Simulation summary

ordered CuIn0.5Al1.5(110) surface [Fmm2], 6.5 Å film
functional: PBEsol
work function Φ: 4.45 eV

Zr, (10-11) film, about 10 Å thick, with Hf for the outermost Zr
functional: r2SCAN
work function Φ: 3.86 eV

TiPdSi2 [Pmn21], (100) surface, 7.8 Å film
functional: rSCAN
work function Φ: 4.70 eV

CoNiSi4(11-20) surface [R-3m], 3.8 Å film
functional: PBEsol
work function Φ: 4.70 eV

SnSi2CGe2 [Cm], (010) surface, 5.5 Å film
functional: r2SCAN
work function Φ: 4.54 eV

Ta2TiC3 [Immm], (001) surface, 4.7 Å film
functional: PBE
work function Φ: 4.18 eV

HfTiSi4 [F222], (110) surface, 8.4 Å film
functional: PBEsol
work function Φ: 4.18 eV

CuInO2(11-20) surface [P3m1], 8.6 Å film
functional: r²SCAN+SOC
work function Φ: 4.82 eV

Bi, (11-20)-oriented slab, about 9 Å thick, with Sn for the outermost Bi
functional: HSE06
remark: doubtful: this k-mesh is coarse for a metal
work function Φ: 4.24 eV

MgLuYAl(110) surface [F-43m], 7.6 Å film
functional: PBE
work function Φ: 3.83 eV

Fe2GeSi [P21], (001) surface, 13.8 Å film
functional: PBE
work function Φ: 4.54 eV

Cr2Al, (110) film, about 8 Å thick, with Si for the outermost Al
functional: PBEsol
work function Φ: 4.78 eV

TiNbCN(11-20) surface [R3m], 9.2 Å film
functional: PBEsol
work function Φ: 3.62 eV

epsilon-Ti2N [P42/mnm], (001) surface, 4.5 Å film
functional: PBEsol
work function Φ: 3.52 eV

LaPd2Sb2(100) surface [P4/nmm], 7.0 Å film
functional: r2SCAN
work function Φ: 4.12 eV

Ti3AlN4(11-20) surface [P3m1], 4.8 Å film
functional: rev-vdW-DF2
work function Φ: 3.58 eV

FeB-type TiSi [Pnma], (010) surface, 11.0 Å film
functional: LDA
work function Φ: 3.96 eV

MgGePAs(11-20) surface [R3m], 6.0 Å film
functional: PBEsol
work function Φ: 5.01 eV

HfCoNiSi2(100) surface [I-4m2], 3.7 Å film
functional: PBEsol
work function Φ: 4.43 eV

CuSbS2(100) surface [Pmn21], 5.8 Å film
functional: PBE
work function Φ: 4.20 eV
observed: CuSbS2 (Pnma): work function = 4.73 eV (thermally treated, after in vacuo surface cleaning, residual Na and oxide, XPS)

NiAg2Al5 [Pmm2], (110) surface, 4.7 Å film
functional: PBEsol
work function Φ: 4.47 eV

C, substitutional phosphorus atom in a sheet, 2.08% P
functional: PBEsol
remark: doubtful
work function Φ: 4.34 eV

GeCSi6(010) surface [Cm], 9.3 Å film
functional: PBE
work function Φ: 4.88 eV

Ba2CuO3 [Immm], (100) surface, 7.6 Å film
functional: PBEsol
work function Φ: 1.93 eV

gamma-P3N5(100) surface, 6.5 Å film
functional: PBE+D4
work function Φ: 6.63 eV

Y2C, (11-20) film, about 7 Å thick, with Sc for the outermost Y
functional: PBEsol
work function Φ: 2.88 eV

TiSi2, (001) film, about 7 Å thick, with W for the outermost Si
functional: PBEsol
work function Φ: 4.98 eV

CoCu [P63/mmc], (10-10) surface, 8.5 Å film
functional: RPBE
work function Φ: 4.00 eV

EuPd2Si2 [I4/mmm], (100) surface, 4.2 Å film
functional: PBEsol
work function Φ: 3.96 eV

Mg6SiGe2(001) surface [Immm], 6.7 Å film
functional: PBEsol
work function Φ: 4.19 eV

GeSi4C(010) surface [Cm], 5.4 Å film
functional: PBEsol
work function Φ: 4.93 eV

Ni2InBi(100) surface [Pmn21], 8.0 Å film
functional: r2SCAN
work function Φ: 4.24 eV